Calculated properties

- the reaction cyclo[CH2CH2CH2CHCHCH]* → chd* + H* on Ru(0001), chd: 1,3-cyclohexadiene: r2SCAN+rVV10//rev-vdW-DF2 (remark: the same calculation in rev-vdW-DF2 missed its lab check) energy barrier for the surface reaction from the adsorbed initial state 0.44 eV